DFT results

Crystal & Space group & System & Theory & Remark & Result \\
\hline
δ′-niobium mononitride & P6$_{3}$/mmc, No. 194 & substitutional rhenium on the niobium site, sublattice concentration 1/18 & PET-MAD-S 1.6 (machine-learned potential) & - & energy of substitution 4.40 eV \\
silicon (Si) & C2/m, No. 12 & neutral vacancy (site 2 of 3), supercell of 54 atoms & AM05 & doubtful: the moment doesn't fit the electron count, so bands are partly filled on this k-mesh & total magnetic moment per cell 0.501 μ_B; largest single-site spin moment (m$_{max}$) 0.235 μ_B \\
SmLu$_{3}$S$_{8}$ & P1, No. 1 & - & SevenNet-0 (machine-learned potential) & - & E$_{f}$ -1.66 eV atom⁻¹ \\
NbMoN & P4/nmm, No. 129 & neutral niobium vacancy, supercell of 24 atoms & PBEsol & - & density of states within about 0.4 eV of the Fermi energy 0.428 states/eV per atom \\